Calculated properties

GGA-PBEsol predicts that AgGa4 [Ccce, no. 68] has a V/N of 18 Å³ per atom.
HSE predicts that Sb substituting for Zn in Mg2ZnO3 [P-3m1] (1 in 6) (remark: doubtful) has a total spin moment per cell of 0.500 μB and a highest spin moment of any atom of 0.032 μB.